First-principles data

Sn2PbGeSi4O16 (Cm) by DFT-PBE => calculated band-gap energy 1.68 eV